When electrons in the conduction band of YZnF5 (C2/c) is calculated with r2SCAN + spin-orbit coupling, the maximum PF/τ at 300 K is 3.2 ×10¹⁰ W/(m K² s), the maximum PF/τ at 600 K is 8.9 ×10¹⁰ W/(m K² s) and the maximum PF/τ at 900 K is 16 ×10¹⁰ W/(m K² s). We ran r2SCAN + spin-orbit coupling on mobile holes (h⁺) in Ag2CdSnTe4 (I-42m) (remark: The undoped crystal's own electrons and holes change the coefficient by 10 μV/K or more up to 10¹⁹ per cm³ at 300 K, up to 10¹⁹ at 600 K and up to 10²⁰ at 900 K, and the second set's often at heavier doping and lower temperature too. Those values, of which some even have their sign reversed, hang on the gap, and on giving electrons and holes the same relaxation time. r2SCAN usually makes a gap too narrow. HSE06 gives these bands a gap of 0.38 eV) and found that its highest power factor normalised by the relaxation time at 600 K with a Seebeck coefficient of magnitude no less than 100 microvolts per K is 16 ×10¹⁰ W/(m K² s). We ran r2SCAN + spin-orbit coupling on electrons in the conduction band of BiSb3Te6 (Cm) (remark: The undoped crystal's own electrons and holes change the coefficient by 10 μV/K or more up to 10¹⁸ per cm³ at 300 K, up to 10¹⁹ at 600 K and up to 10²⁰ at 900 K, and the second set's often at heavier doping and lower temperature too. Those values, of which some even have their sign reversed, hang on the gap, and on giving electrons and holes the same relaxation time. r2SCAN usually makes a gap too narrow. HSE06 gives these bands a gap of 0.12 eV) and found that its maximum PF/τ at 300 K is 6.8 ×10¹⁰ W/(m K² s), its maximum PF/τ at 600 K is 18 ×10¹⁰ W/(m K² s) and its maximum PF/τ at 900 K is 30 ×10¹⁰ W/(m K² s). We ran HSE06 + spin-orbit coupling on mobile holes (h⁺) in ScAl3N4 (Cm) and found that its maximum PF/τ at 300 K is 27 ×10¹⁰ W/(m K² s), its maximum PF/τ at 600 K is 37 ×10¹⁰ W/(m K² s) and its maximum PF/τ at 900 K is 37 ×10¹⁰ W/(m K² s). When mobile holes (h⁺) in BaAg2SiSe4 (I222) is calculated with r2SCAN + spin-orbit coupling (remark: The undoped crystal's own electrons and holes change the coefficient by 10 μV/K or more up to 10¹⁸ per cm³ at 900 K, and the second set's often at heavier doping and lower temperature too. Those values hang on the gap, and on giving electrons and holes the same relaxation time. r2SCAN usually makes a gap too narrow. HSE06 gives these bands a gap of 1.23 eV), the maximum PF/τ at 300 K is 2.6 ×10¹⁰ W/(m K² s), the maximum PF/τ at 600 K is 7.0 ×10¹⁰ W/(m K² s) and the maximum PF/τ at 900 K is 13 ×10¹⁰ W/(m K² s). We ran r2SCAN + spin-orbit coupling on electrons in the conduction band of YMoN3 (Ama2) (remark: The undoped crystal's own electrons and holes change the coefficient by 10 μV/K or more up to 10¹⁸ per cm³ at 900 K, and the second set's often at heavier doping and lower temperature too. Those values hang on the gap, and on giving electrons and holes the same relaxation time. r2SCAN usually makes a gap too narrow. HSE06 gives these bands a gap of 1.98 eV) and found that its maximum PF/τ at 300 K is 7.5 ×10¹⁰ W/(m K² s), its maximum PF/τ at 600 K is 14 ×10¹⁰ W/(m K² s) and its maximum PF/τ at 900 K is 20 ×10¹⁰ W/(m K² s). When electrons in the conduction band of MgZn3Te4 (I-42m) is calculated with HSE06 + spin-orbit coupling, the highest power factor normalised by the relaxation time at 300 K with a Seebeck coefficient of magnitude no less than 100 microvolts per K is 1.5 ×10¹⁰ W/(m K² s) and the highest power factor normalised by the relaxation time at 600 K with a Seebeck coefficient of magnitude no less than 100 microvolts per K is 11 ×10¹⁰ W/(m K² s). When mobile holes (h⁺) in ScAl2CON (R-3m) is calculated with HSE06 + spin-orbit coupling, the maximum PF/τ at 300 K is 8.0 ×10¹⁰ W/(m K² s), the maximum PF/τ at 600 K is 16 ×10¹⁰ W/(m K² s) and the maximum PF/τ at 900 K is 22 ×10¹⁰ W/(m K² s). When electrons in CuBSeS (Cc) is calculated with r2SCAN + spin-orbit coupling, the maximum PF/τ at 300 K is 9.2 ×10¹⁰ W/(m K² s), the maximum PF/τ at 600 K is 28 ×10¹⁰ W/(m K² s) and the maximum PF/τ at 900 K is 50 ×10¹⁰ W/(m K² s). We ran r2SCAN + spin-orbit coupling on mobile holes (h⁺) in Al2CS (I-42d) and found that its maximum PF/τ at 300 K is 28 ×10¹⁰ W/(m K² s), its maximum PF/τ at 600 K is 78 ×10¹⁰ W/(m K² s) and its maximum PF/τ at 900 K is 120 ×10¹⁰ W/(m K² s). We ran HSE06 + spin-orbit coupling on electrons in the conduction band of BaLu2O4 (Pnma) and found that its maximum PF/τ at 300 K is 3.9 ×10¹⁰ W/(m K² s), its maximum PF/τ at 600 K is 11 ×10¹⁰ W/(m K² s) and its maximum PF/τ at 900 K is 20 ×10¹⁰ W/(m K² s). When mobile holes (h⁺) in C6H6N4O3Pb (P-1) is calculated with r2SCAN + spin-orbit coupling, the maximum PF/τ at 300 K is 8.0 ×10¹⁰ W/(m K² s), the maximum PF/τ at 600 K is 9.2 ×10¹⁰ W/(m K² s) and the maximum PF/τ at 900 K is 9.7 ×10¹⁰ W/(m K² s).